the reaction MoO2Br2* → MoO2Br* + Br* on Mo(110) precovered with 5.3 Br per nm², 1.12 nm² cell; harmonic transition-state theory on r2SCAN+rVV10//rev-vdW-DF2 (remark: the same calculation in rev-vdW-DF2 missed its lab check on clean surfaces' barriers; the layer rearranges into a higher form than its reference, and a lower one may exist; the barrier may be too high, as the path starts above the reactants' lowest state; may be too fast, as any rise to the separated fragments isn't counted); log10 of the forward rate constant in s⁻¹ (200 °C) 7.3; log10 of the forward rate constant in s⁻¹ (300 °C) 8.3; log10 of the forward rate constant in s⁻¹ (400 °C) 8.9
CHC* → C2* + H* on Ru(0001) precovered with 11.8 F/nm², periodic surface cell of 1.02 square nanometres; harmonic transition-state theory on RPBE//rev-vdW-DF2 (remark: the layer rearranges into a higher form than its reference, and a lower one may exist); log10 of the forward rate constant in s⁻¹ (200 °C) -8.0; log10 of the forward rate constant in s⁻¹ (300 °C) -4.3; log10 of the forward rate constant in s⁻¹ (400 °C) -1.7; log10 of the backward rate constant in s⁻¹ (300 °C, per site at unit coverages) 11.0